α-cristobalite SiO2(101) surface with 4.9 single silanol groups per nm², C atom (in C10H24MoN3; bonded to 3 H and C; one of 6 alike) of the adsorbed product of the step O-H* + Mo(NtBu)2(NMe2)2 → O-Mo(NtBu)2(NMe2)* + HNMe2, adsorbate coverage of 0.61 per nm² | r2SCAN on r2SCAN+rVV10 geometries (remark: the product may have lower forms) | ground-state q_Bader(C): 0.02 e | final-state partial charge on C from Bader analysis, including the charge of the core hole: -1.12 e | adsorbate Bader electron gain in the core-hole state (overstates charge transfer): 0.07 | peak-to-peak variation of the initial-state carbon 1s shift among like atoms: 0.34 eV